Computed values

With HISS, we obtain for the V2CuGa(010) surface in P21/m, monoclinic (7.8 Å thick) a WF of 3.90 eV. Calculations on a (110) film of PtNiAl2 (around 8 angstroms thick, outermost aluminum swapped out for gallium) with DFT (r2SCAN) yield a WF of 4.82 eV. With HISS, we obtain for the (100) surface of LaCu2GaSn in P4/nmm (4.4 Å film) (remark: doubtful: the cells may differ in a second way, such as a distortion that only some of them made, so their differences needn't come from the stated change) a WF of 4.24 eV. Calculations on the WTi2VO8(100) surface in Cmmm, orthorhombic (9.8 Å thick) with DFT-PBEsol (remark: not the ground state) yield a WF of 5.02 eV. Calculations on a neutral Mo vacancy (next to 6 Se) in a sheet of NbMo2Se4Te2 (27-atom cell) with hybrid DFT (HSE06) yield a WF of 5.21 eV. With DFT (LDA), we obtain for the (110) surface of V2WFe in Fm-3m (6.2 Å film) (remark: doubtful) a WF of 4.66 eV. With DFT (LDA), we obtain for the MoPtNi2(100) surface in I4/mmm, tetragonal (5.6 Å thick) a WF of 4.75 eV. With hybrid DFT (HSE06), we obtain for the Ru2RhAl3(10-10) surface in P-3m1, trigonal (18.2 Å thick) a WF of 4.44 eV. With hybrid DFT (HSE06), we obtain for a (110) film of ScPt2In (around 7 angstroms thick, outermost indium swapped out for cadmium) (remark: doubtful) a WF of 4.53 eV. Calculations on the TiCoNi2Si2(100) surface in P21/m, monoclinic (11.4 Å thick) with hybrid DFT (HSE06) yield a WF of 4.69 eV. Calculations on a (0001) film of vanadium (roughly 11 angstroms thick) with vdW-DF2 yield a WF of 3.55 eV. Calculations on the (110) surface of Zr4CoAg in P4/mmm (4.5 Å film) with DFT-PBEsol yield a WF of 3.67 eV. Calculations on a (110) film of Ta3In (about 7 Å thick, with Cd for the outermost In) with DFT-PBEsol yield a WF of 4.77 eV. Calculations on the Fe3Pt2Pd(001) surface in P2/m, monoclinic (13.0 Å thick) with DFT-PBEsol yield a WF of 5.10 eV. Calculations on the Zr4CoNi(100) surface in I422, tetragonal (6.3 Å thick) with DFT-PBEsol yield a WF of 3.11 eV. Calculations on the CoNbGe2(101) surface in P4/nmm, tetragonal (13.5 Å thick) with DFT (r2SCAN) yield a WF of 4.80 eV.